Computed values

Task: estimate the vdW-DF-cx result for a two-dimensional structure of BiInSnTe4.
Answer: calculated band gap Eg 0.29 eV

Q: What does PET-OMat-S (machine-learned potential) give for Au7Co (Fm-3m, cubic) (remark: not the ground state; without LO-TO splitting)?
A: The highest phonon wavenumber at q = 0 (without LO–TO splitting) is 153 cm-1.

Q: What does r²SCAN+SOC give for Al4N2AsSb (Pmm2, orthorhombic) (under biaxial strain of -2% in the (100) plane)?
A: The calculated band gap Eg is 0.00 eV.

Task: estimate the WC result for HgCu2SiSe4 (I-42m, tetragonal).
Answer: G_Hill 21.03 GPa, Hill Young's modulus EH 57.73 GPa, c11 96.56 GPa, c12 69.50 GPa, c13 66.86 GPa and c33 83.84 GPa

Task: estimate the HSE06 result for MnCuBaTe3 (P21/m, monoclinic) (lattice fixed to that of BaCuMnSe3) (remark: doubtful: the run may have ended in a false, metastable or unconverged electronic or spin state).
Answer: highest spin moment of any atom 2.407 μB

Task: estimate the r2SCAN result for BiVTi2Zr4 (Amm2, orthorhombic).
Answer: mean density of states in a window of roughly ±0.2 eV centred on EF 1.137 states/eV per atom

Q: What does GW (G₀W₀@HSE06) give for C3H5AuClN (P21/m) (at 1 GPa)?
A: The calculated band gap Eg is 5.63 eV.

Q: What does HSE06 give for In2Ta3Zr3 (I4mm, tetragonal)?
A: The mean density of states in a window of roughly ±0.2 eV centred on EF is 0.601 states/eV per atom.

Task: estimate the HISS result for ordered Hf0.5Zr0.5B2 (P6/mmm, hexagonal) (under biaxial strain of -1% in the (10-10) plane).
Answer: calculated band gap Eg 0.00 eV

Task: estimate the HSE06 result for PbBa2Te3 (P-3m1, trigonal) (under biaxial strain of +1% in the (0001) plane).
Answer: CBM effective mass 0.28 mₑ

Task: estimate the r2SCAN result for a two-dimensional structure of Sn2HfTe6.
Answer: ΔHf -0.37 eV per atom

Q: What does HSE06 give for PbY3C (Pm-3m, cubic) (+1.6% equibiaxial strain in (110), other strain components zero)?
A: The calculated band gap Eg is 0.00 eV.